Calculated properties

Within RPA@PBEsol//r2SCAN+rVV10, Mo(CO)6(ads) on clean Mo(110) (adsorbed without dissociation, 0.89/nm²) (remark: not checked against measurements; partly dissociated, with a bond stretched by over 18%) is found to have an E_slab+ads − E_slab − E_ads,free of -4.19 eV.

Si(OMe)4 adsorbed on hydroxylated α-Al2O3(0001), with 15.3 bridging OH per nm² (adsorbed without dissociation, 0.73/nm²) was studied in r2SCAN+rVV10 (remark: not checked against measurements), where its E_slab+ads − E_slab − E_ads,free equals -0.86 eV.

HfCl4 adsorbed on Si(111) with monolayer OH termination of the top Si atoms (adsorbed without dissociation, 0.87/nm²) was studied in ωB97M-V//r2SCAN+rVV10 (remark: not checked against measurements; an idealized termination), where its E_slab+ads − E_slab − E_ads,free equals -1.23 eV.

Within RPBE-D3//r2SCAN+rVV10, SiMe3(NEt2) adsorbed on amorphous SiO2 with 4.1 Si-CH3 per nm² (adsorbed without dissociation, 0.69/nm²) (remark: not checked against measurements; one small patch, and a learned potential made the glass) is found to have an E_slab+ads − E_slab − E_ads,free of -0.63 eV.

Within r2SCAN+rVV10, BuPO3H2 adsorbed on bare Cu2O(111) (adsorbed without dissociation, 0.81/nm²) (remark: not checked against measurements) is found to have an E_slab+ads − E_slab − E_ads,free of -2.49 eV.

Within CCSD(T)-corrected RPA+rSE//r2SCAN+rVV10, TiCl4 adsorbed on OH-terminated 4H-SiC(0001), with one OH on each top Si atom (adsorbed without dissociation, 1.02/nm²) (remark: not checked against measurements; an idealized termination) is found to have an E_slab+ads − E_slab − E_ads,free of -0.35 eV.

Within RPBE//rev-vdW-DF2, EtCpH adsorbed on the Ru(10-11) surface (EtCpH: 1-ethylcyclopentadiene) (remark: the same calculation in rev-vdW-DF2 missed its lab check) is found to have a chemisorption or physisorption energy (negative if bound) of -0.78 eV and a formation energy (reference species: CH4(g), H2(g)) of 7.17 eV.

Within RPA+rSE@PBEsol//r2SCAN+rVV10, Mo(CO)6 adsorbed on hydroxylated monoclinic HfO2(-111), with 2.3 terminal OH, 2.3 bridging OH and 2.3 H2O per nm² (coverage 0.76 per nm², intact) (remark: not checked against measurements) is found to have an E_slab+ads − E_slab − E_ads,free of -0.65 eV.